Calculated properties

- Re₃Cl₈F in Cm, monoclinic, long dopant–dopant distance: HSE (remark: doubtful: it includes the strain energy of another functional's geometry) interaction energy of the pair (negative for attraction) -0.419 eV
- Ba7LaBi2Se4 in Pm, close pair: HISS (remark: doubtful: it includes the strain energy of another functional's geometry) interaction energy of the pair (negative for attraction) -0.195 eV
- Ta₉MoNb₂C₆ in Cm, monoclinic, close dopant pair: r²SCAN (remark: doubtful: the reference from which the result counts may be unsound) interaction energy of the pair (negative for attraction) 0.079 eV
- Na10Pd5S9O in Cm, close pair: HSE (remark: doubtful: the reference from which the result counts may be unsound) interaction energy of the pair (negative for attraction) -0.343 eV
- Li₆Nb₂PO₆ in P1, triclinic, long dopant–dopant distance: r2SCAN+rVV10 (remark: doubtful: the reference from which the result counts may be unsound) interaction energy of the pair (negative for attraction) 0.041 eV
- CsK₁₁Ga₁₂H₁₂ in P1, triclinic, long dopant–dopant distance: r²SCAN interaction energy of the pair (negative for attraction) -0.009 eV
- Cd₆Hg₂PS₇ in Amm2, orthorhombic, close dopant pair: r2SCAN+D3(BJ)-ATM (remark: doubtful: it includes the strain energy of another functional's geometry) interaction energy of the pair (negative for attraction) -0.246 eV
- Cr₉Li₂Si₁₆ in P1, triclinic, long dopant–dopant distance: GAM (remark: doubtful: it includes the strain energy of another functional's geometry) interaction energy of the pair (negative for attraction) 0.328 eV